Computed values

Task: estimate the r2SCAN meta-GGA result for interstitial C at the Σ3 (112)[1-10] STGB in fluorite CoSi2 (1 solute atom per 1.04 nm²) (remark: not checked against measurements; it's nearly two separate defects in one place).
Answer: segregation energy from its most stable form, which pushes one Co off its site into an interstice, in bulk CoSi2 (negative if bound) (most stable site) -0.71 eV